Q: What does PBEsol + non-self-consistent spin-orbit coupling on rescaled r²SCAN geometries give for a freestanding [2-1-10]-oriented nanowire, 0.8 nm in diameter, of Ru (ruthenium metal) in #194 (temperature 300 K, axial current flow, 10 atoms in the 1D unit cell) (remark: not checked against measurements; functionals differ widely on its moments)?
A: The Sharvin conductance is 9.05 G₀, the Sharvin conductance per unit area is 1.42 ×10¹⁵ S/m², the specific ballistic conductance (G/A) divided by its bulk value is 0.972 and the fraction of bulk conductivity at the same constant scattering time is 0.482.

Task: estimate the ωB97M-V//PBE0-D3(BJ) result for the gas-phase reaction Cu2(Me-amd)2 → 2 Cu(Me-amd) (Me-amd: N,N'-dimethylacetamidinate) (remark: not checked against measurements; unsure, as CCSD(T) disagrees).
Answer: ΔH<sub>d</sub> at 298 K (dissociation) 397.0 kJ/mol